{"compound": "Al1 Cu2 In1 O4", "space_group": "No. 44", "system": "Zn dopant on an In site, site fraction 1/4", "method": "DFT (r2SCAN)", "total magnetization of the cell [Bohr magnetons]": 1, "maximum local spin moment [Bohr magnetons]": 0.154}
{"compound": "As2 Ba5", "space_group": "No. 2", "method": "DFT (LDA)", "near-Fermi-level density of states (DOS, window half-width ≈ 0.4 eV) [states/eV per atom]": 0.899}
{"compound": "Ni1 Sc1 Ti1", "space_group": "No. 189", "system": "(101̄0) surface plane, film 3.6 angstroms in thickness", "method": "DFT (r2SCAN)", "near-Fermi-level density of states (DOS, window half-width ≈ 0.2 eV) [states/eV per atom]": 0.903, "spin polarisation near the Fermi level [%]": 9.81, "maximum local spin moment [Bohr magnetons]": 1.071}
{"compound": "Cr1 Ge1 Zr1", "space_group": "No. 189", "system": "(101̄0) surface plane, film 11.7 angstroms in thickness", "method": "hybrid DFT (HSE06)", "remark": "doubtful: it includes the strain energy of another functional's geometry", "surface formation energy [J m⁻²]": 2.24}
{"compound": "BaLaTe2", "space_group": "P4/mmm", "system": "Se substituting for Te (next to 4 Ba and 2 La), 1 in 16", "method": "hybrid DFT (HSE06)", "near-Fermi-level density of states (DOS, window half-width ≈ 0.4 eV) [states/eV per atom]": 0.372}
{"compound": "Ti10NiSnSb4", "space_group": "C2", "system": "neutral Ti vacancy (6-fold site), 32-atom cell", "method": "HSEsol", "near-Fermi-level density of states (DOS, window half-width ≈ 0.4 eV) [states/eV per atom]": 0.692}
{"compound": "Ba2 Ga1 Pt1", "space_group": "No. 160", "system": "(112̄0) surface plane, film 4.5 angstroms in thickness", "method": "MVS", "near-Fermi-level density of states (DOS, window half-width ≈ 0.2 eV) [states/eV per atom]": 0.665}
{"compound": "Pt2 Ti1 Zn2", "space_group": "No. 12", "system": "(100) surface plane, film 9.2 angstroms in thickness", "method": "hybrid DFT (HSE06)", "workfunction [eV]": 4.20}